{"compound": "Sn₂InAg₃", "space_group": "P6/mmm", "method": "WC", "mean density of states in a window of roughly ±0.2 eV centred on EF [states/eV per atom]": 0.349}
{"compound": "Sn₄Si₃", "space_group": "R3m", "system": "-1% biaxial strain in the (0001) plane", "method": "PET-OMat-S (machine-learned potential)", "cell volume per atom [Å^3/atom]": 28.7}
{"compound": "V₂Nb₂CN₃", "space_group": "Cmmm", "method": "DFT-PBEsol", "E_form [eV per atom]": -1.02}
{"compound": "Zn₃Sb₂", "space_group": "R-3c", "method": "DFT-HSE06", "remark": "doubtful: it includes the strain energy of another functional's geometry", "relative total energy (C2/m phase taken as zero) [meV per atom]": 76.64}
{"compound": "Sc3PTe2", "space_group": "C2/c", "method": "DFT-r2SCAN", "average distance from the Te site to its 6 nearest neighbors [Å]": 2.963}
{"compound": "In3Bi3Se7S", "space_group": "R3m", "system": "+2.25% biaxial strain in the (11-20) plane, other dimensions held", "method": "DFT-r2SCAN", "mean density of states in a window of roughly ±0.4 eV centred on EF [states/eV per atom]": 0.236}
{"compound": "Mn₆Hf₂B", "space_group": "Fm-3m", "method": "PET-OMat-S (machine-learned potential)", "cell volume per atom [Å^3/atom]": 13.0}
{"compound": "AlPdMg₂", "space_group": "P4/mmm", "system": "-2.4% uniaxial strain along [100]", "method": "DFT (LDA)", "mean density of states in a window of roughly ±0.2 eV centred on EF [states/eV per atom]": 0.345, "Fermi velocity averaged over the Fermi surface [10⁵ m/s]": 9.100, "energy relative to the unstrained structure [meV per atom]": 1.194, "σ_uniaxial (tensile > 0) [GPa]": -0.807}
{"compound": "GaCr₄Mo", "space_group": "F-43m", "method": "DFT (LDA)", "E_form [eV per atom]": 0.01}
{"compound": "ordered Na₀.₅Li₀.₅NbS₂", "space_group": "P-3m1", "method": "DFT-r2SCAN", "B0 [GPa]": 86}
{"compound": "InSbS₂", "space_group": "C2/m", "system": "on the lattice of InSbSe2", "method": "DFT (LDA)", "remark": "doubtful: the gap is so narrow that the bands may be crossed or inverted", "calculated VBM–CBM gap [eV]": 0.03}
{"compound": "CrB-type ZrSi", "system": "-2% uniaxial strain along [001]", "method": "DFT (LDA)", "mean density of states in a window of roughly ±0.2 eV centred on EF [states/eV per atom]": 0.272, "Fermi velocity averaged over the Fermi surface [10⁵ m/s]": 4.931}
{"compound": "VPt2S3Se3", "space_group": "Cm", "method": "DFT-HSE06", "calculated VBM–CBM gap [eV]": 0.00}
{"compound": "Y₂C₃N₆", "space_group": "R-3c", "method": "DD-r²SCANH", "calculated VBM–CBM gap [eV]": 6.43}
{"compound": "Sn₂CrO₆", "space_group": "P4₂/mnm", "system": "-0.8% uniaxial strain along [110]", "method": "DFT-r2SCAN", "largest on-site spin moment [Bohr magnetons]": 2.084, "50th-percentile optical transition energy [eV]": 4.920, "energy relative to the unstrained structure [meV per atom]": 1.012, "σ_uniaxial (tensile > 0) [GPa]": -3.204}
{"compound": "ZnPbMg₂S₄", "space_group": "P3m1", "system": "on the lattice of Mg2HgZnS4", "method": "DFT-PBEsol", "average electron effective mass [m_e]": 0.60}
{"compound": "gillespite-type CrSrSi₄O₁₀", "method": "LDA+U", "largest on-site spin moment [Bohr magnetons]": 3.648}
{"compound": "MoTaTi₂C₃", "space_group": "P1", "method": "HSE12", "mean density of states in a window of roughly ±0.4 eV centred on EF [states/eV per atom]": 0.256}
{"compound": "ReRb₂CsO₄", "space_group": "I-4", "system": "-2.4% uniaxial strain along [110]", "method": "DFT-PBEsol", "cell volume per atom [Å^3/atom]": 21.7}
{"compound": "InCuTiCl6", "space_group": "P312", "method": "vdW-DF-C09", "remark": "doubtful: the gap is so narrow that the bands may be inverted", "directionally averaged hole effective mass (harmonic mean) [m_e]": 0.794}
{"compound": "CrCoSc₂O₆", "space_group": "R-3", "method": "PBEsol+U+SOC", "largest on-site spin moment [Bohr magnetons]": 2.599, "largest absolute orbital contribution to an atom's magnetic moment [Bohr magnetons]": 0.022}
{"compound": "GaCr₂C MAX phase", "system": "+1% uniaxial strain along [0001]", "method": "LAK", "mean density of states in a window of roughly ±0.2 eV centred on EF [states/eV per atom]": 0.609}
{"compound": "Pb₂SiGe₂", "space_group": "Cm", "system": "+1% uniaxial strain along [100]", "method": "DFT-PBEsol", "remark": "doubtful: the k-mesh, or the interpolation on it, may be too coarse", "mean density of states in a window of roughly ±0.2 eV centred on EF [states/eV per atom]": 0.171}
{"compound": "PtVGeSi", "space_group": "P4mm", "method": "DFT-HSE06", "calculated VBM–CBM gap [eV]": 0.00}
{"compound": "Ta2W4Mo", "space_group": "R-3m", "system": "+2.4% uniaxial strain along [0001]", "method": "LAK", "mean density of states in a window of roughly ±0.2 eV centred on EF [states/eV per atom]": 0.320}
{"compound": "ScYLa₂O₆", "space_group": "P-6m2", "system": "-3% uniaxial strain along [0001]", "method": "DFT-r2SCAN", "cell volume per atom [Å^3/atom]": 19.3}
{"compound": "C10H6As4O4", "space_group": "Fmmm", "system": "+1.2% biaxial strain in the (001) plane", "method": "rVV10", "mean density of states in a window of roughly ±0.4 eV centred on EF [states/eV per atom]": 0.068, "energy relative to the unstrained structure [meV per atom]": 0.156, "average of the two in-plane principal stresses (tension taken as positive) [GPa]": 0.131}
{"compound": "SnCa₂O₄", "space_group": "Pbam", "system": "+3% biaxial strain in the (010) plane, other dimensions held", "method": "HSE06+BSE", "real part of the complex refractive index at 589 nm with excitonic effects": 2.002}
{"compound": "FeMnTi₂", "space_group": "Pm-3m", "method": "PET-OMat-S (machine-learned potential)", "B0 [GPa]": 175}
{"compound": "SnTiCa₂O₆", "space_group": "Fm-3m", "method": "DFT-PBEsol", "E_form [eV per atom]": -2.67}
{"compound": "Hf3InO", "space_group": "Cmcm", "system": "+1.5% biaxial strain in the (001) plane", "method": "DFT-r2SCAN", "cell volume per atom [Å^3/atom]": 17.9}
{"compound": "Ti2SiGeO8", "space_group": "I-4m2", "method": "DFT-HSE06", "average electron effective mass [m_e]": 3.03}